DFT results

compound  symmetry  functional  remark  onset of direct absorption at 1 per μm [eV]  calculated onset above band gap [eV]  onset of direct absorption at 10 per μm [eV]  direct absorption at 589 nm [per μm]  efficiency of an ideal solar cell 0.5 μm thick by direct absorption [%]
rubidium selenate (Rb2SeO4)  Pnma  r2SCAN shifted to the HSE06 gap  -  6.89  0.92  7.22  0.00  0.0
CdKBr2F  P21/m  r2SCAN+rVV10 shifted to the HSE06 gap  -  4.73  0.28  5.26  0.00  0.0
Ag3Mo3O13As  P-1  r2SCAN shifted to the HSE06 gap  -  2.85  0.04  3.23  0.00  6.2
YPmK2S4  P2/m  r2SCAN+rVV10 shifted to the HSE06 gap  4f levels left out  3.71  0.53  3.87  0.00  0.7
AlLiS3O6Cl4  Pnma  r2SCAN+rVV10 shifted to the HSE06 gap  -  4.11  0.02  4.19  0.00  0.0
SrB2S3O13  Pnma  r2SCAN shifted to the HSE06 gap  -  9.45  0.87  9.73  0.00  0.0
Ra2UO10P2  C2/m  r2SCAN shifted to the HSE06 gap  -  4.39  0.17  4.74  0.00  0.0
MgNa2F4  Pbam  r2SCAN shifted to the HSE06 gap  -  8.93  0.09  9.35  0.00  0.0